First-principles data

1. triclinic Al$_{6}$N$_{2}$P$_{2}$SbAs (P1, no. 1): LAK (remark: doubtful: it includes the strain energy of another functional's geometry) formation energy referenced to the Cm phases of Al$_{3}$NPSb and Al$_{3}$NPAs 11.05 meV atom⁻¹